Simulation summary

At the DFT (LDA) level, a two-dimensional crystal of Mg2SrI6 (C2/m, No. 12) (1 ML) (remark: doubtful: it includes the strain energy of another functional's geometry) shows an E_form of -1.70 eV atom⁻¹. At the r2SCAN+SOC level, a neutral vacancy on the Pt sublattice in PtRh (I41/amd, No. 141) (platinum-rich, 32 atoms/cell) (remark: doubtful: it includes the strain energy of another functional's geometry) shows a defect formation enthalpy ΔHf of 1.41 eV. According to TASK, C substituting for O (site 8 of 8) in BiTaO4 (P-1) (1 in 16) has a total spin moment per cell of 1.995 Bohr magnetons and a highest spin magnetic moment among all atomic sites of 0.829 Bohr magnetons. According to DFT (r2SCAN), the (110) surface of Ta2MoPd (P4/mmm) (11.4 Å film) has a γ_surf of 2.34 J m⁻². According to DFT-PBEsol, GaPt2YSi(100) surface (P4/nmm, No. 129) (6.2 Å thick film) has a γ_surf of 1.51 J m⁻². At the OFR2 level, Ti2CO (I41/amd, No. 141) shows a density of states N(E) averaged over approximately EF ± 0.4 eV of 0.390 states/eV per atom. According to HISS+SOC, a sheet of ReSeTe has a calculated widest gap in the density of states around EF of 1.747 eV and a calculated energy separation between the highest filled and lowest empty states of 1.747 eV. At the MACE-MPA-0 (machine-learned potential) level, GaAlCu2Ir2Zr2 (P-4m2, No. 115) (remark: doubtful: this method may have relaxed the cell to another structure than the given one) shows a V/N of 15.8 Å³/atom.